First-principles data

## AlB5N3P3 (space group Amm2), at 6 GPa
WC results
remark: doubtful
electronic density of states near the Fermi level (within about 0.4 eV): 0.126 states/eV per atom

## Ni₃Pt₄CoSi₈ (space group Pm), +2.4% uniaxial strain along [001]
WC results
electronic density of states near the Fermi level (within about 0.4 eV): 0.293 states/eV per atom

## AlIn₇N₇As (space group Pm)
revTPSS results
electronic density of states near the Fermi level (within about 0.4 eV): 0.058 states/eV per atom

## Ge3Si3C (space group Cm), +1% uniaxial strain along [001]
DFT (PBEsol) results
electronic density of states near the Fermi level (within about 0.4 eV): 0.080 states/eV per atom

## LiInO (space group C2/m)
DFT (PBEsol) results
electronic density of states near the Fermi level (within about 0.4 eV): 0.130 states/eV per atom

## AgV₂O₄ (space group I4₁/amd), spins ferromagnetic
DFT (PBE) results
electronic density of states near the Fermi level (within about 0.4 eV): 0.749 states/eV per atom
spin polarisation near the Fermi level: 97.04 %
maximum site-projected spin moment: 1.515 μ_B

## ScB₅P₆ (space group Amm2)
GFN1-xTB (tight binding) results
electronic density of states near the Fermi level (within about 0.4 eV): 0.636 states/eV per atom

## AuAg9In2 (space group Cmmm), +1.6% uniaxial strain along [100]
DFT (PBEsol) results
electronic density of states near the Fermi level (within about 0.4 eV): 0.294 states/eV per atom
uniaxial stress (tension positive): 1.554 GPa

## V₃TiO₈ (space group P2/m)
DFT (PBEsol) results
electronic density of states near the Fermi level (within about 0.4 eV): 0.458 states/eV per atom
spin polarisation near the Fermi level: 79.84 %
maximum site-projected spin moment: 1.133 μ_B

## FeCo (space group C2/m)
PW91 results
electronic density of states near the Fermi level (within about 0.4 eV): 0.884 states/eV per atom
spin polarisation near the Fermi level: -46.99 %
maximum site-projected spin moment: 2.626 μ_B
experiment: FeCo (Pm-3m): ordered moment 2.9 μB (for Fe, ordered alloy, neutron diffraction and magnetometer)

## FeCdSeTe (space group Pmmm), on the lattice of CdFeSTe
DFT (PBEsol) results
electronic density of states near the Fermi level (within about 0.4 eV): 0.916 states/eV per atom
maximum site-projected spin moment: 2.879 μ_B

## ZrNbGe₂Si₈ (space group Amm2)
r2SCAN meta-GGA results
electronic density of states near the Fermi level (within about 0.4 eV): 0.307 states/eV per atom

## Zr₂Si₄C₅ (space group R3̄m)
DFT-LDA results
electronic density of states near the Fermi level (within about 0.4 eV): 0.215 states/eV per atom

## NiCo₂TiSi₂ (space group Pmc2₁), -1.5% uniaxial strain along [100]
DFT (PBEsol) results
electronic density of states near the Fermi level (within about 0.4 eV): 0.672 states/eV per atom
energy difference ΔE with respect to the unstrained lattice: 1.096 meV/atom
uniaxial stress (tension positive): -2.236 GPa

## ordered AuGaS₀.₂₅Se₁.₇₅ (space group P3m1)
PBE+D3(BJ) results
electronic density of states near the Fermi level (within about 0.4 eV): 0.342 states/eV per atom

## MoNbTaP₃ (space group Amm2), -1% uniaxial strain along [100]
r2SCAN meta-GGA results
electronic density of states near the Fermi level (within about 0.4 eV): 0.341 states/eV per atom
energy difference ΔE with respect to the unstrained lattice: 1.425 meV/atom
uniaxial stress (tension positive): -3.192 GPa

## ordered MnRhSb₀.₅As₁.₅ (space group Pm)
vdW-DF2 results
electronic density of states near the Fermi level (within about 0.4 eV): 0.626 states/eV per atom
maximum site-projected spin moment: 1.871 μ_B

## PtCo₂Fe₃ (space group P4/mmm)
DFT (PBE) results
electronic density of states near the Fermi level (within about 0.4 eV): 0.938 states/eV per atom
spin polarisation near the Fermi level: -49.45 %
maximum site-projected spin moment: 2.780 μ_B

## ordered Ge₀.₇₅Si₁.₂₅C (space group P3m1), at 1.5 GPa
GFN1-xTB (tight binding) results
electronic density of states near the Fermi level (within about 0.4 eV): 0.278 states/eV per atom

## CoNi3Si8 (space group P4/mmm)
r2SCAN meta-GGA results
electronic density of states near the Fermi level (within about 0.4 eV): 0.149 states/eV per atom

## VNbTi₂O₈ (space group Immm), -1.6% biaxial strain in the (010) plane
DFT (PBEsol) results
electronic density of states near the Fermi level (within about 0.4 eV): 0.361 states/eV per atom
spin polarisation near the Fermi level: 69.16 %
maximum site-projected spin moment: 1.144 μ_B
energy difference ΔE with respect to the unstrained lattice: 10.61 meV/atom
average of the two in-plane principal stresses (tension taken as positive): -10.22 GPa

## ordered Zr₀.₂₅Ti₀.₇₅Si (space group Cc), -0.75% biaxial strain in the (001) plane
DFT (PBEsol) results
electronic density of states near the Fermi level (within about 0.4 eV): 0.402 states/eV per atom

## Cu₂AgSb (space group P3m1), +1.5% uniaxial strain along [11-20]
DFT (PBE) results
electronic density of states near the Fermi level (within about 0.4 eV): 0.365 states/eV per atom
energy difference ΔE with respect to the unstrained lattice: 0.397 meV/atom
uniaxial stress (tension positive): 0.395 GPa

## ordered AuGa₀.₂₅Al₁.₇₅ (space group R3m)
DFT (PBE) results
electronic density of states near the Fermi level (within about 0.4 eV): 0.291 states/eV per atom

## Hf4Ni7Ge6 (space group Im-3m), +4.5% biaxial strain in the (001) plane, other dimensions held
r2SCAN meta-GGA results
electronic density of states near the Fermi level (within about 0.4 eV): 0.736 states/eV per atom
average of the two in-plane principal stresses (tension taken as positive): 13.66 GPa

## VNbN₂ (space group P6̄), -1.5% biaxial strain in the (0001) plane
DFT (PBE) results
electronic density of states near the Fermi level (within about 0.4 eV): 0.158 states/eV per atom

## Ta3Ru5B2 (space group P4/mbm)
r2SCAN meta-GGA results
electronic density of states near the Fermi level (within about 0.4 eV): 0.203 states/eV per atom

## MoW2S9 (space group Cmmm)
r2SCAN meta-GGA results
electronic density of states near the Fermi level (within about 0.4 eV): 0.549 states/eV per atom

## Ni₂Co₅Fe₇ (space group Cmmm), +6.75% shear strain between [100] and [001]
DFT (PBE) results
electronic density of states near the Fermi level (within about 0.4 eV): 0.929 states/eV per atom
spin polarisation near the Fermi level: -66.80 %
maximum site-projected spin moment: 2.789 μ_B
energy difference ΔE with respect to the unstrained lattice: 19.52 meV/atom
tangential stress: 8.085 GPa

## Ta₂S₅ (space group Pmm2)
DFT (PBEsol) results
electronic density of states near the Fermi level (within about 0.4 eV): 0.336 states/eV per atom

## TiVO4 (space group Pc)
r2SCAN meta-GGA results
electronic density of states near the Fermi level (within about 0.4 eV): 0.261 states/eV per atom
spin polarisation near the Fermi level: 99.67 %
maximum site-projected spin moment: 1.040 μ_B

## Hf₇TaSi₈ (space group Pmmm)
MS2 results
electronic density of states near the Fermi level (within about 0.4 eV): 0.485 states/eV per atom